At the LDA level, the (100) face of Ag₂SiS₃ (#36) (film 5.7 angstroms in thickness) (remark: doubtful: it includes the strain energy of another functional's geometry) shows a surface energy per unit area of 0.29 J m⁻².

At the r²SCAN level, the (001) face of KZrF₅ (#71) (film 13.7 angstroms in thickness) shows a surface energy per unit area of 0.17 J m⁻².

According to PBEsol+D3, the (100) face of Ca₂ZnNAs (#11) (film 19.0 angstroms in thickness) (remark: doubtful: it includes the strain energy of another functional's geometry) has a surface energy per unit area of 1.08 J m⁻².

At the PET-MAD-S 1.6+D3(BJ) (machine-learned potential) level, the (100) face of Na₄TlI₅ (#71) (film 9.1 angstroms in thickness) shows a surface energy per unit area of 0.30 J m⁻².

At the N12 level, the (101̄0) face of Pd₃Ni₃Ge₂Si (#189) (film 21.5 angstroms in thickness) (remark: doubtful: it includes the strain energy of another functional's geometry) shows a surface energy per unit area of 1.70 J m⁻².

At the WC level, the (110) face of LaScPd₂ (#123) (film 11.9 angstroms in thickness) (remark: doubtful: it includes the strain energy of another functional's geometry) shows a surface energy per unit area of 1.02 J m⁻².

At the HSE03 level, the (001) face of Y₂OS₂ (#14) (film 10.1 angstroms in thickness) (remark: doubtful: it includes the strain energy of another functional's geometry) shows a surface energy per unit area of 0.79 J m⁻².

According to r2SCAN+D3(BJ)-ATM, the (100) face of BaI₄ (#2) (film 17.2 angstroms in thickness) (remark: doubtful: it includes the strain energy of another functional's geometry) has a surface energy per unit area of 0.21 J m⁻².

At the optPBE-vdW level, the (100) face of Lu₂Ni₂In (#127) (film 7.2 angstroms in thickness) (remark: doubtful: it includes the strain energy of another functional's geometry) shows a surface energy per unit area of 1.45 J m⁻².

At the BEEF-vdW level, the (101̄0) face of Pd₂Sn (#189) (film 12.8 angstroms in thickness) (remark: doubtful: it includes the strain energy of another functional's geometry) shows a surface energy per unit area of 1.16 J m⁻².

According to HSE06, the (112̄0) face of InSn (#187) (film 19.4 angstroms in thickness) (remark: doubtful: it includes the strain energy of another functional's geometry) has a surface energy per unit area of 0.44 J m⁻².

At the r²SCAN level, the (010) face of Cu₂HgSiSSe₃ (#8) (film 4.0 angstroms in thickness) shows a surface energy per unit area of 0.38 J m⁻².

According to HSE06, the (112̄0) face of NaLiO₂ (#194) (film 8.2 angstroms in thickness) has a surface energy per unit area of 0.74 J m⁻².

According to r2SCAN+D4, the (100) face of anti-K2NiF4-type K₄OBr₂ (film 7.7 angstroms in thickness) has a surface energy per unit area of 0.25 J m⁻².

At the r²SCAN level, the (010) surface of ScTi2Sb (Cmcm) (9.8 Å film) shows a surface energy per unit area of 1.04 J m⁻².

At the HSE03 level, the (101) face of Fe₅Pt₄Pd (#123) (film 10.6 angstroms in thickness) (remark: doubtful: it includes the strain energy of another functional's geometry) shows a surface energy per unit area of 1.91 J m⁻².

According to LDA, the (010) face of ScZrGe₄ (#38) (film 7.6 angstroms in thickness) (remark: doubtful: it includes the strain energy of another functional's geometry) has a surface energy per unit area of 1.87 J m⁻².

According to HSE06, the (110) face of RbSb₂ (#12) (film 15.9 angstroms in thickness) (remark: doubtful: it includes the strain energy of another functional's geometry) has a surface energy per unit area of 0.53 J m⁻².

At the r2SCAN+rVV10 level, the (110) face of Nb₈In (#139) (film 20.8 angstroms in thickness) shows a surface energy per unit area of 2.85 J m⁻².

According to HSE06, the (100) face of Sc₂CuGa₂ (#127) (film 9.7 angstroms in thickness) (remark: doubtful: it includes the strain energy of another functional's geometry) has a surface energy per unit area of 1.62 J m⁻².

At the r²SCAN level, the (001) face of ScIrGa (#62) (film 11.2 angstroms in thickness) shows a surface energy per unit area of 1.96 J m⁻².

At the EAM (force field) level, the (110) face of MoPt₄ (#139) (film 3.9 angstroms in thickness) shows a surface energy per unit area of 2.33 J m⁻².

At the GGA-PBEsol level, the (100) face of Ti₂NbAl₅ (#139) (film 3.9 angstroms in thickness) shows a surface energy per unit area of 1.94 J m⁻².

At the MACE-MPA-0 (machine-learned potential) level, the (100) face of actinium oxybromide (#129) (film 8.5 angstroms in thickness) shows a surface energy per unit area of 0.59 J m⁻².

At the r²SCAN level, the (100) face of Ru₄Rh₅ (#139) (film 8.0 angstroms in thickness) shows a surface energy per unit area of 2.77 J m⁻².

At the r²SCAN level, the (001) face of Ti₈Nb (#139) (film 4.0 angstroms in thickness) shows a surface energy per unit area of 1.62 J m⁻².

According to HSE06, the (100) face of disilicon carbide (#119) (film 8.1 angstroms in thickness) (remark: doubtful: it includes the strain energy of another functional's geometry) has a surface energy per unit area of 1.66 J m⁻².

According to optPBE-vdW, the (001) face of NbMo (#227) (film 12.8 angstroms in thickness) (remark: doubtful: it includes the strain energy of another functional's geometry) has a surface energy per unit area of 3.13 J m⁻².

According to AM05, the (101) face of TaNb₉ (#123) (film 6.4 angstroms in thickness) (remark: doubtful: it includes the strain energy of another functional's geometry) has a surface energy per unit area of 2.87 J m⁻².

At the vdW-DF3-opt1 level, the (10-10) surface of PdAu3Cu2In3 (P-62m) (19.8 Å film) (remark: doubtful: it includes the strain energy of another functional's geometry) shows a surface energy per unit area of 1.13 J m⁻².

At the GGA-PBEsol level, the (101) face of LiLuS₂ (#141) (film 9.5 angstroms in thickness) shows a surface energy per unit area of 0.58 J m⁻².

According to BEEF-vdW, the (010) face of Mg₆InBi₅ (#2) (film 19.6 angstroms in thickness) (remark: doubtful: it includes the strain energy of another functional's geometry) has a surface energy per unit area of 0.39 J m⁻².